r2SCAN meta-GGA predicts that a Ga atom (bonded to 4 O; 2.80 Å from the defect) at an O vacancy holding one H (charge +1; as H on metal; the missing O was bonded to 1 In, 1 Ga and 1 Zn; nearest metals Ga at 1.7 Å, Zn at 2.0 Å, In at 2.3 Å, Ga at 2.8 Å and Ga at 3.3 Å) in a-InGaZnO4 (low density, 5.53 g/cc) (remark: not checked against measurements; a learned potential made the glass; includes a lasting rearrangement of the glass; without the cell's charged background, about 0.2 eV higher per unit of positive charge; with the core hole its sign may differ) has an initial-state Ga 1s core-level binding energy shift relative to the Ga average in the defect-free film of 0.59 eV and an initial-state Ga 1s core-level binding energy shift relative to the same atom in the defect-free structure of 0.12 eV.